First-principles data

At the PBEsol on rescaled r2SCAN geometries level, (111) cleavage through a layer of substitutional Ti on Si sites in Si (silicon) (#227) (1.95 Ti atoms/nm² (1 per 4 primitive surface cells), charge-neutral supercell, cleaved between atomic layers 2.36 Å apart) (remark: not checked against measurements; may be of another magnetic state; may depend on the slab's thickness; less certain, as the guest may lift the face's reconstruction) shows a relaxed ΔW_sep per Ti atom (bulk-to-surface E_seg, negative if embrittling) of -2.24 eV, a relative change in relaxed W_sep vs. the pure crystal of -24.8 % and a relaxed cleavage energy (sum over both faces) of 2.13 J/m^2.